Calculated properties

When the etch step (*O)2SiF2 + HF(g) + NH3(g) → (*O)SiF3 + *OH + NH3(g) (HF breaking the Si-O back bond, with NH3 as the proton's relay; once the site has reacted with 1 HF) on amorphous SiO$_2$ with an OH coverage of 4.1 nm⁻² (1.45 nm² cell, Si site starting with 1.57 and 1.57 Å bonds to F and 1.61 and 1.61 Å bonds to O) is calculated with r2SCAN+rVV10 (remark: this method missed its lab check on barriers; one patch of a glass that a learned potential made; one site of one small amorphous model; the surface is metastable, as it has a lower form), the activation energy E$_a$, referenced to the adsorbed state is 0.64 eV, the energy of the TS referenced to the separated reactants is -1.04 eV and the reverse activation energy from an intermediate is 0.30 eV.